Calculated properties

At the B2GP-PLYP-D3(BJ)//ωB97X-D3(BJ) level, the gas-phase ion-pair formation e⁻ + Zr(OMe)4(OH2) → Zr(OMe)4⁻ + H2O⁺ + e⁻ (remark: not checked against measurements) shows a reaction threshold energy from thermochemistry at 0 K of 13.48 eV.